Simulation summary

We ran B3LYP-D4/C-PCM on the fifth intermediate in the aqueous cleavage of the Si-N bond of Si(NH2)F2-NHSiH3 (a cluster model of silicon nitride) by water (3 further explicit waters, in pure water, associative path; at this point: adduct) and found that its Si-N distance (bond to the leaving group) is 1.962 Å.

When the first transition state in the aqueous cleavage of the Si-N bond of Si(OH)2-NH in the ring Si(OH)2NH(SiH2NH)3 (a cluster model of silicon nitride) by HF (3 further explicit waters, etchant at 1 mol/L, associative path; at this point: Si-F forms) is calculated with B3LYP-D4/C-PCM, the Si-N distance (bond to the leaving group) is 1.706 Å, the magnitude of the imaginary frequency is 149 cm-1, the Si-F distance (forming bond) is 2.384 Å and the angle between the forming bond and the bond to the leaving group is 84 degrees.

We ran B3LYP-D4/C-PCM on the fourth transition state in the aqueous cleavage of the Si-N bond of Si(NH2)3-N(SiH3)2 (a cluster model of silicon nitride) by two HF (3 further explicit waters, etchant at 1 mol/L, its parts already together, associative path; at this point: 2 H transfers) and found that its Si-N distance (bond to the leaving group) is 2.033 Å and its magnitude of the imaginary frequency is 1004 cm-1.

We ran B3LYP-D4/C-PCM on the third intermediate in the aqueous cleavage of the Si-N bond of Si(CH3)(NH2)2-NHSiH3 (a cluster model of SiCN) by water (3 further explicit waters, in pure water, associative path; at this point: adduct) and found that its Si-N distance (bond to the leaving group) is 2.111 Å, its Si-O distance (new bond) is 1.608 Å and its angle between the new bond and the bond to the leaving group is 89 degrees.

We ran B3LYP-D4/C-PCM on the second activated complex formed as H$_{3}$PO$_{4}$ breaks the Si–N bond of SiF$_{3}$–NH$_{2}$ (a cluster mimicking silicon nitride) in aqueous medium (3 further explicit waters, etchant at 1 mol/L, associative path; at this point: H transfer) and found that its Si-N distance (bond to the leaving group) is 1.770 Å and its magnitude of the imaginary frequency is 805 cm-1.

We ran PBE0-D3(BJ) on gaseous Si(NMe2)2 and found that its Si-N distance (centre to ligand) is 1.730 Å, its intrinsic atomic orbital charge on the central Si is 0.58 e and its Bader charge on the central Si is 1.51 e.

We ran B3LYP-D4/C-PCM on intermediate 1 for Si-N scission in Si(NHSiH$_{3}$)$_{3}$-NH$_{2}$ (Si3N4 cluster model) by aqueous OH⁻ (3 further explicit waters, etchant at 1 mol/L, associative path; at this point: adduct) and found that its Si-N distance (bond to the leaving group) is 1.784 Å, its Si-O distance (new bond) is 1.864 Å and its angle between the new bond and the bond to the leaving group is 89 degrees.

When the second transition state in the aqueous cleavage of the Si-N bond of Si(NHSiH3)(NH2)2-NH2 (a cluster model of silicon nitride) by HF with H3O⁺ (3 further explicit waters, etchant at 1 mol/L, its parts already together, associative path; at this point: 2 H transfers) is calculated with B3LYP-D4/C-PCM, the Si-N distance (bond to the leaving group) is 1.702 Å and the magnitude of the imaginary frequency is 699 cm-1.